| Compound | Space group | Method | Reuss bulk modulus at 300 K by r2SCAN [GPa] |
|---|---|---|---|
| Pd5PbAs | P4/mmm, No. 123 | r2SCAN, Reuss's bound at 300 K | 136.1 |
| Zr6Ni20P13 | P-6, No. 174 | r2SCAN, Reuss's bound at 300 K | 195.4 |
| chalcopyrite CdSiAs2 | I-42d | r2SCAN+rVV10, Reuss's bound at 300 K | 69.0 |
| CaCd2As2 | P-3m1, No. 164 | r2SCAN+rVV10, Reuss's bound at 300 K | 54.7 |
| λ-WFe2 | - | r2SCAN, Reuss's bound at 300 K | 218.1 |